{"formula": "single Cd atom on suspended single-layer 1T-SnS2 with one V_S in the top face", "case": "most stable binding configuration", "xc": "r²SCAN+rVV10", "remark": "a lower state that displaces an atom of the sheet isn't counted", "height above the mid-plane of the sheet [Å]": -2.51, "net atomic charge of Cd from Bader analysis [e]": 0.87, "Hirshfeld spin moment of Cd [μB]": 0.00, "total magnetization [μB]": 0.0, "minimum Cd–S distance [Å]": 2.38, "minimum Cd–Sn distance [Å]": 2.99}
{"formula": "reaction AlH3(N(CH3)3)* → AlH3* + N(CH3)3* on Al/Ir-terminated IrAl(110) precovered with 6.8 Cl per nm²", "case": "surface cell area 1.02 nm²", "xc": "RPBE//rev-vdW-DF2", "remark": "any barrier to entering the layer is left out", "apparent activation barrier, referenced to the gas-phase reactant [eV]": -1.50}
{"formula": "InAl3P4", "sg": "P-43m", "case": "Ba on In's site, an ordered alloy, with the pure elements as reservoirs", "xc": "r²SCAN with HSE06 band edges", "remark": "not converged with the cell's size; not checked against measurements", "midgap formation energy [eV]": 1.77, "favored charge state for the Fermi level at the gap center [e]": -1}
{"formula": "one Se atom on free-standing monolayer h-BN with a four-atom hole (one N and its three neighbours)", "case": "at its most stable site", "xc": "RPBE-D3(0) on r²SCAN+rVV10 geometries", "remark": "bonds of the sheet break open", "total spin moment Ms [μB]": 2, "largest antiparallel local magnetic moment (magnitude, within the PAW sphere) [μB]": 0.22, "maximum atomic magnetic moment, absolute value integrated over the PAW sphere [μB]": 0.47}
{"formula": "amorphous In-Ga-Zn oxide (In:Ga:Zn = 1:1:2)", "case": "O atom (bonded to 1 In, 1 Ga and 2 Zn; to 1 In, 1 Ga and 1 Zn without the defect; 2.63 Å from the defect) at interstitial H (charge -1; as H on metal; nearest metals Zn at 1.6 Å, Zn at 1.9 Å, Ga at 2.5 Å, Zn at 2.6 Å and Ga at 3.0 Å)", "xc": "LAK on r²SCAN geometries", "remark": "such values missed their lab check; a learned potential made the glass; usually not the lowest form at this charge", "electric quadrupole coupling constant C_Q of the O-17 nucleus [MHz]": 4.18}
{"formula": "zinc-blende ZnTe", "case": "Al–N defect pair (Al_Zn–N_Te), charge 0, C3v symmetry, local vibrational mode: the 2nd highest of 4 found about its light atoms, 2-fold degenerate", "xc": "PBEsol at r²SCAN's lattice", "remark": "further local modes may be missing", "vibrational wavenumber in the harmonic approximation using a cell with 64 sites and a single k point [1/cm]": 438}
{"formula": "amorphous InGaZnO4 surface at a coverage of 6.9 OH per nm²", "case": "C atom (in C5H8InO3; bonded to 3 H and C; one of 2 alike) of the adsorbed product of the step O-In(acac)2* + H2O → O-In(OH)(acac)* + Hacac (earlier: In(acac)3 binds at O-H and loses acac as Hacac), adsorbate coverage of 0.86 per nm²", "xc": "PBEsol ΔSCF on r²SCAN+rVV10 geometries", "remark": "not checked against measurements; one small patch, and a learned potential made the glass; the surface is metastable, as it has a lower form; the product may have lower forms", "core-level C 1s binding-energy shift (relative to C bonded to 3 H and C in gaseous In(acac)3) [eV]": -1.20}
{"formula": "HfB2", "sg": "#191", "case": "N_i migration, along the fastest diffusion direction, in the (001) plane", "xc": "r²SCAN + harmonic transition-state theory", "remark": "not checked against measurements; a lower path may have been missed", "log10 of the diffusion coefficient in m²/s at 100 °C": -23.7, "log10 of the diffusion coefficient in m²/s at 400 °C": -16.3, "log10 of the diffusion coefficient in m²/s at 800 °C": -12.9, "apparent activation energy of the diffusion coefficient at 400 °C [eV]": 1.22, "common logarithm of the diffusion frequency factor D₀ in m²/s at 400 °C": -7.2}
{"formula": "amorphous gallium zinc oxide with an atomic Ga:Zn ratio of 1:2", "case": "H that isn't a hydroxyl's at an O vacancy holding one H (charge 0; with one electron trapped on metals)", "xc": "LAK on r²SCAN geometries", "remark": "not checked against measurements; a learned potential made the glass; such forms are almost never the stable ones; some sites may ionize in a larger cell; some sites aren't minima in HSE06", "¹H isotropic hfc, mean over 7 sites where it bonds to 2 Zn [MHz]": 99}
{"formula": "bond-breaking step that turns adsorbed CH3C(CH)OH into adsorbed CH3C(CH)O plus hydrogen adatom on Al/Ru-terminated RuAl(110)", "xc": "rev-vdW-DF2", "remark": "not checked against measurements", "reaction energy at infinite separation of the adsorbed species [eV]": -0.87}
{"formula": "the aqueous cleavage of the Si-Ge bond of SiH2(GeH3)-GeH3 (a cluster model of SiGe) by OH⁻", "case": "1 further explicit water, etchant at 1 mol/L, associative path", "xc": "PBE0-D3(BJ)/SMD//B3LYP-D4", "remark": "this method missed its lab check; with so few waters the separated reactants lie too high, so the etchant seems too reactive", "ΔGRC relative to isolated reactants (T = 25 °C) [kJ mol⁻¹]": 25.7, "Gibbs free energy change at 25 °C from the separated reactants to transition state 1 (Si-O bond-forming step) [kJ mol⁻¹]": 42.9, "relative Gibbs energy of intermediate 1 (adduct, 25 °C, separated reactants = 0) [kJ mol⁻¹]": -4.4, "G(TS2) − G(separated reactants) for the Si–Ge bond-breaking step at 25 °C [kJ mol⁻¹]": 17.0, "relative Gibbs energy ΔG of INT2 (bond cleaved, incoming group bound to the central atom, 25 °C, separated reactants as zero) [kJ mol⁻¹]": -10.0, "free energy of the H-transfer transition state TS3 relative to the isolated reactants at 25 °C [kJ mol⁻¹]": -0.4}
{"formula": "AlH2(N(CH3)2) on NiAl(100), Al termination", "xc": "rev-vdW-DF2", "ΔE_ZPE upon adsorption [eV]": 0.08, "total net Bader charge summed over the adsorbate atoms [e]": -1.46, "adsorption-induced work function change at a coverage of one adsorbate per 1.0 nm² [eV]": -0.51, "top harmonic vibrational frequency of the adsorbed species [1/cm]": 3026}
{"formula": "amorphous In-Zn oxide (In:Zn = 5:1)", "case": "In atom (neighbours O at 2.03, 2.08, 2.10, 2.13 and 2.23 Å; nearest metal In at 3.26 Å; 2.76 Å from the defect) at interstitial H (charge 0; as H on metal; nearest metals Zn at 1.8 Å, In at 2.2 Å, In at 2.8 Å, In at 3.0 Å and Zn at 3.1 Å)", "xc": "LAK on r²SCAN geometries", "remark": "a learned potential made the glass; the structure isn't a minimum in HSE06; this form is never the stable one in HSE06", "atomic s spin population ρs in the PAW sphere [electrons]": -0.002, "p component of the local spin magnetization in the PAW sphere [electrons]": -0.002, "nd↑ − nd↓ in the atom's PAW sphere [electrons]": 0.001}
{"formula": "tetragonal PbTiO3", "sg": "#99", "case": "Nb incorporated on the Pb sublattice (Nb_Pb), optimal growth conditions for doping, Nb at -3.69 eV and Pb at 0 eV on a chemical-potential scale where the pure elements are 0", "xc": "r²SCAN with HSE06 band edges", "remark": "not checked against measurements", "E_f(q = +3, EF = E_VBM) [eV]": -3.28, "E_f(q = +2, EF = E_VBM) [eV]": -1.50, "midgap formation energy [eV]": 1.30}
{"formula": "MFM capacitor at V = 0 (film: Pca21 ZrO2 (001), both electrodes: TiN (111) with Ti termination)", "case": "8 cation planes thick, rock-salt TiN strained to fit the film, abrupt single-domain model, polarization counted from cubic fluorite, with 1 O added for each outermost cation at its top interface, polarized toward the top interface", "xc": "RPBE on r²SCAN+rVV10 geometries", "remark": "the same calculation in HSE06 missed its lab check", "electron injection barrier at the electrode from which the polarization points away [eV]": 0.83, "conduction-band offset from the electrode Fermi level (P toward the interface) [eV]": 1.05, "p-type SBH (polarization away from the interface) [eV]": 3.16, "hole Schottky barrier height with polarization pointing toward the interface [eV]": 2.95}
{"formula": "dissociation of adsorbed NH3 into NH2* and H* on Ru(0001) bearing 1.3 hexafluoroacetylacetonate per nm²", "case": "1.59 nm² cell, hfac: hexafluoroacetylacetonate", "xc": "RPBE//rev-vdW-DF2", "remark": "not checked against measurements", "reaction energy at infinite separation of the adsorbed species [eV]": 0.34}
{"formula": "gaseous Ni(OH)(hfac)", "case": "name: (hexafluoroacetylacetonato)(hydroxo)nickel", "xc": "binary-encounter-Bethe (BEB) theory on G0W0 levels//ωB97X-D3(BJ)", "remark": "not checked against measurements", "total cross section for ionization by electron impact at 12 eV [Å²]": 0.249, "total cross section for ionization by electron impact at 15 eV [Å²]": 1.21, "total cross section for ionization by electron impact at 20 eV [Å²]": 4.21, "total cross section for ionization by electron impact at 30 eV [Å²]": 10.8, "total cross section for ionization by electron impact at 50 eV [Å²]": 18.2, "total cross section for ionization by electron impact at 70 eV [Å²]": 21.3}
{"formula": "amorphous indium zinc oxide with an atomic In:Zn ratio of 2:1", "case": "Zn atom (neighbours O at 1.89, 2.06 and 2.08 Å; H at 1.74 Å; nearest metal Zn at 2.94 Å; 1.74 Å from the defect) at an O vacancy holding two H (charge +2; as one H on metal and a hydroxyl; the missing O was bonded to 1 In and 2 Zn; nearest metals Zn at 1.7 Å, In at 2.1 Å, Zn at 2.5 Å, In at 3.4 Å and In at 3.5 Å)", "xc": "HSE06 on r²SCAN geometries", "remark": "such values missed their lab check; a learned potential made the glass", "electric quadrupole interaction constant C_Q(⁶⁷Zn) [MHz]": -17.2, "EFG asymmetry parameter η": 0.51}
{"formula": "amorphous indium gallium oxide with an atomic In:Ga ratio of 1:1", "case": "O atom (bonded to 1 In and 2 Ga at 1.83 to 2.21 Å), undefected host, quenched structure no. 6", "xc": "LAK on r²SCAN geometries", "remark": "such values missed their lab check; a learned potential made the glass", "electric quadrupole coupling constant C_Q of the O-17 nucleus [MHz]": 6.34}
{"formula": "sinoite (Si2N2O)", "case": "P incorporated on the Si sublattice (P_Si), overall spin moment 1 μB when the defect charge is 0, 0 μB when it is -1", "xc": "DD-r²SCAN", "remark": "one charge is never the lowest (negative U); it has rearranged away from the named sites; such values missed their lab check", "vertical transition energy for radiative electron capture, initial charge state 0 [eV]": 0.44, "E_abs for electron photoemission to the conduction band from q = -1 (vertical) [eV]": 5.87, "vertical PL energy, valence band hole captured by the defect at q = -1 [eV]": 2.17, "vertical optical ionization energy, hole to the valence band, initial charge state 0 [eV]": 7.61}
{"formula": "α-cristobalite SiO2(101) surface with 4.9 single silanol groups/nm²", "case": "reaction O-H* + O-Sn(NMe2)3* → (O)2Sn(NMe2)2* + HNMe2 (later ligand exchange; following O-H* + Sn(NMe2)4 → O-Sn(NMe2)3* + HNMe2; the grafted Sn is bonded to one O of the surface), 1.63 nm² supercell", "xc": "r²SCAN+rVV10", "remark": "the saddle covers only a later part of the step", "saddle-point distance R(H···N) of the bond formed in the reaction [Å]": 1.05, "saddle-point distance R(Sn···O) of the bond formed in the reaction [Å]": 3.03, "TS bond length of the scissile O-H bond [Å]": 1.63, "TS bond length of the scissile Sn-N bond [Å]": 2.20}
{"formula": "As vacancy in the interfacial region of pseudomorphic In0.5Al0.5As on In0.5Ga0.5As(001)", "case": "3.7 Å from interface 1 on the In0.5Ga0.5As side, at a site with 2 Ga and 2 In nearest neighbours", "xc": "HSE06", "remark": "one site in one model", "total spin magnetic moment (q = +2) [μB]": 1, "d(In–In), shortest across the vacancy in the +2 charge state [Å]": 3.88, "maximum on-site spin moment from Hirshfeld partitioning, on In, charge state +2 [μB]": 0.24}
{"formula": "wurtzite ZnO", "case": "Al–Sn defect pair (Al_Zn–Sn_Zn), charge +1, Cs symmetry, local vibrational mode: the 2nd highest of 7", "xc": "RPBE at r²SCAN's lattice", "remark": "its lab check passed, but had no case like this; the structure may be metastable in r2SCAN", "mode frequency (harmonic) [1/cm]": 718}
{"formula": "interstitial oxygen close to the interface between Al2O3 and GaN(0001)", "case": "2.2 Å into the GaN from interface 1, the Ga face, (0001), of GaN against Al2O3, bonded to 4 Ga at charge +2, bonded to 3 Ga at charge -2, Fermi level at the VBM of GaN, against O2 molecules", "xc": "HSE06", "remark": "one site in one model; not converged with the cell's size; not checked against measurements", "formation energy of the -2 charge state [eV]": 6.63}